Calculated properties

Mg2Hg3Zn2SbTe6 [P1], two widely spaced dopants
functional: DFT (PBEsol)
remark: doubtful: the cells may differ in a second way, such as a distortion that only some of them made, so their differences needn't come from the stated change
computed widest band gap in the vicinity of the Fermi level: 0.384 eV